In2Ga3P5 (space group I-4m2) / r²SCAN+SOC (remark: doubtful: it includes the strain energy of another functional's geometry) / ΔHf: -0.44 eV per atom
Mg5SSe4 (space group Immm) / DFT (LDA) / calculated E_gap: 1.65 eV